[SevenNet-0 (machine-learned potential)] AlFe₃N₄ (space group R3m, rhombohedral), neutral missing aluminum atom (v_{Al}), 32-atom simulation cell, with respect to the elemental phases: energy of formation = 3.85 eV
[DD-r²SCANH] beta-Y₂Si₂O₇ (space group C2/m, monoclinic): calculated largest gap near EF = 8.354 eV, calculated HOMO-LUMO energy gap ΔEHL = 8.354 eV
[r2SCAN] MoSi3C4 (space group Pmm2), neutral Mo vacancy, 32-atom cell: average outward relaxation of the first-neighbor shell around the defect = 0.095 Å, maximum host-atom displacement Δr_max = 0.196 Å
[BEEF-vdW] InRh₄Mg₅ (space group P4/mmm, tetragonal), (110) face, slab thickness = 8.8 Å: calculated electronic band gap = 0.00 eV
[r²SCAN+rVV10+SOC] Al₈CuRh₂ (space group C2/m, monoclinic), neutral missing rhodium atom (v_{Rh}), cell size N_atoms = 33: mean density of states in a window of roughly ±0.4 eV centred on EF = 0.277 states/eV per atom
[PBEsol] WH (space group P3̄m1, trigonal), substitutional molybdenum on the tungsten site (Mo_{W}), 1 of 18 replaced: mean density of states in a window of roughly ±0.4 eV centred on EF = 0.372 states/eV per atom
[HSE06] K2NiPbN6O12 (space group Fm-3), neutral N vacancy, 44-atom cell: calculated largest gap near EF = 2.812 eV, calculated HOMO-LUMO energy gap ΔEHL = 2.812 eV, net spin magnetization integrated over the cell = 5 μ_B, largest atomic spin magnetic moment = 1.643 μ_B
[r²SCAN-L] Pd₅RuGeSi₂ (space group Amm2, orthorhombic), (110) face, slab thickness = 6.9 Å: work function Φ = 4.54 eV
[r2SCAN] Ga₅InSr₅ (space group P6̄m2, hexagonal), neutral missing gallium atom (v_{Ga}) (4-fold site), cell size N_atoms = 33: mean density of states in a window of roughly ±0.4 eV centred on EF = 0.509 states/eV per atom
[rev-vdW-DF2] RhFeSe₂ (space group P4̄m2, tetragonal), 2D slab, thickness 1 layer: mean density of states in a window of roughly ±0.2 eV centred on EF = 0.436 states/eV per atom
[LDA] Zn₂CdSe₃ (space group Cc, monoclinic), (010) face, slab thickness = 12.3 Å (remark: doubtful: it includes the strain energy of another functional's geometry): surface energy = 0.46 J/m2
[rev-vdW-DF2] BaSnRhGe2 (space group Fmm2): calculated electronic band gap = 0.00 eV
[BEEF-vdW] Zn₂AuTi (space group F4̄3m, cubic), (110) face, slab thickness = 6.6 Å: work function Φ = 4.56 eV
[GAM] CrMo₂VN₄ (space group P3m1, trigonal) (remark: doubtful: it includes the strain energy of another functional's geometry): E_form = 0.05 eV per atom
[PBEsol] InB₂P₂As (space group P3m1, trigonal), substitutional germanium on the arsenic site (Ge_{As}), 1 of 4 replaced: ΔE_sub = -0.01 eV
[PBEsol] Hf₈C₄N (space group R3̄m, rhombohedral), substitutional zirconium on the hafnium site (Zr_{Hf}) (3-fold site), 1 of 16 replaced: ΔE_sub = 0.03 eV